Simulation summary

- reactant complex of the gas-phase silylation Ni(tmeda)Cl2 + SiHCl3 → Ni(SiCl3)(tmeda)Cl + HCl, triplet; tmeda: tetramethylethylenediamine: ωB97X-D3(BJ) distance between the H and Cl atoms that become bonded in the reaction 2.94 Å, Mayer bond order (MBO) of the H–Cl bond created during the reaction 0.00
- reactant complex of the gas-phase silylation Ni(tmeda)Cl2 + SiH2Cl2 → Ni(SiHCl2)(tmeda)Cl + HCl, triplet; tmeda: tetramethylethylenediamine: ωB97X-D3(BJ) distance between the H and Cl atoms that become bonded in the reaction 2.96 Å, Mayer bond order (MBO) of the H–Cl bond created during the reaction 0.00
- Rh(CH₃O)Cl₂···CH₃OH precursor complex on the gas-phase protolysis pathway to Rh(CH₃O)₂Cl + HCl, multiplicity: singlet: ωB97X-D3(BJ) distance between the H and Cl atoms that become bonded in the reaction 3.58 Å, Mayer bond order (MBO) of the H–Cl bond created during the reaction 0.00
- the reactant complex of the gas-phase protolysis Ti(CH3)Cl3 + N2H4 → Ti(NH2NH)(CH3)Cl2 + HCl, singlet: ωB97X-D3(BJ) distance between the H and Cl atoms that become bonded in the reaction 2.54 Å, Mayer bond order (MBO) of the H–Cl bond created during the reaction 0.05
- SnCl₄···(CH₃)₃CNH₂ reactant complex on the gas-phase protonolysis pathway to Sn((CH₃)₃CNH)Cl₃ + HCl, multiplicity: singlet: ωB97X-D3(BJ) distance between the H and Cl atoms that become bonded in the reaction 2.62 Å, Mayer bond order (MBO) of the H–Cl bond created during the reaction 0.02
- the transition state of the gas-phase protolysis HfCl4 + (CH3)3CNH2 → Hf((CH3)3CNH)Cl3 + HCl, singlet path: ωB97X-D3(BJ) d(H–Cl) of the forming bond 1.31 Å, H–Cl Mayer bond order (forming bond) 0.88
- NbCl₄F···HF precursor complex on the gas-phase protolysis pathway to NbCl₃F₂ + HCl, multiplicity: singlet: ωB97X-D3(BJ) distance between the H and Cl atoms that become bonded in the reaction 2.40 Å, Mayer bond order (MBO) of the H–Cl bond created during the reaction 0.04
- an intermediate of the gas-phase protolysis Ta(OH)3Cl2 + H2O → Ta(OH)4Cl + HCl, singlet, whose only reacting bonds are the old H-O and the new Ta-O, off the path: ωB97X-D3(BJ) distance between the H and Cl atoms that become bonded in the reaction 1.81 Å, Mayer bond order (MBO) of the H–Cl bond created during the reaction 0.32